compound; symmetry; system; functional; remark; result
Ca2PN3; Cmce; (010) surface, ending in Ca over N, from the bulk band edges; HSE06; -; CBM depth below vacuum -1.1 eV
monoclinic gallium(III) oxide; -; carbon substituting for oxygen neighboring titanium substituting for gallium; HSE06; -; "pairing energy (C(O)⁰ + Ti(Ga)⁺ ⇌ (C(O)-Ti(Ga))⁺, positive means attraction) -0.01 eV; pairing energy (C(O)⁻ + Ti(Ga)⁰ ⇌ (C(O)-Ti(Ga))⁻, positive means attraction) 0.73 eV"
NaH₂Cl; Cmcm; -; r2SCAN+rVV10; -; "exfoliation energy per unit area 7.4 meV Å⁻²; layer exfoliation energy (ΔE_exf) 21 meV atom⁻¹; exfoliation energy without layer relaxation 10.8 meV Å⁻²; single-layer ionization energy (IE) 7.20 eV"
Ba₂SrSnSe₄; P2/m; (001)-oriented surface, terminated by half a plane of BaSn over 2 Se, from the bulk band edges; HSE06; -; ionisation energy 3.4 eV
LiCl; -; Li migration by the vacancy mechanism, rock-salt, charge -1; RPA+ on HSE06's orbitals; -; energy barrier of the shortest elementary jump (3.61 Å) 0.43 eV
lanthanum indate (LaInO₃); P6₃/mmc; (112̄0)-oriented surface, terminated by LaInO₃ over LaInO₃; r2SCAN; -; "outward shift δz of outer La atoms with respect to mid-slab -0.07 Å; outward shift δz of outer In atoms with respect to mid-slab -0.32 Å"
LaCrGe3; P63/mmc; (10-11) surface, ending in Ge over La and, on the other side, ending in 2 Ge over Cr; r2SCAN; -; "average surface energy of the two slab faces 1.11 J/m2; directionally averaged mean tensile surface stress f 1.0 N/m"
NpOAt; P4/nmm; -; r2SCAN+rVV10; -; "centre-to-centre layer separation in the crystal 9.24 Å; min. interlayer contact length 4.32 Å"
potassium beryllium phosphate (KBePO₄); Pna2₁; hydrogen interstitial, growth conditions most conducive to defect formation; r2SCAN with HSE06 band edges; -; "formation energy (charge +1, Fermi level at VBM) -1.37 eV; formation energy (charge 0, Fermi level at VBM) 3.11 eV; formation energy (charge -1, Fermi level at VBM) 6.89 eV"
SrNiGe₃; I4mm; (100)-oriented surface, terminated by SrNiGe₃ over SrNiGe₃; r2SCAN; -; E_vac − EF 3.8 eV
MoOF; C2/m; -; HSE06; -; calculated monolayer band gap 2.76 eV
6H-perovskite Ba₃MgSb₂O₉; -; aluminum substituting for magnesium, growth conditions most conducive to defect formation; r2SCAN with HSE06 band edges; -; "formation energy (charge +1, Fermi level at VBM) -2.54 eV; formation energy (charge -1, Fermi level at VBM) 5.74 eV"
stannite Cu2ZnGeS4; I-42m; Cu and Zn on each other's sites, charge: 0; r2SCAN; -; formation energy of a close antisite pair 0.20 eV
Ca₈AsP₃I₄; R3̄m; vacancy on the arsenic sublattice; HSE06; further charges may be stable; "(2+/+) thermodynamic transition level above the valence band edge 0.90 eV; (2+/+) thermodynamic transition level below the conduction band edge 1.37 eV"
Hf₂ON₂; I4/mmm; hafnium interstitial, growth conditions most conducive to defect formation; r2SCAN with HSE06 band edges; further charges may be stable; formation energy with the Fermi level at midgap 3.04 eV
HgSe0.238Te0.762; P3221; random alloy; r2SCAN+rVV10; -; formation energy -0.2 eV/atom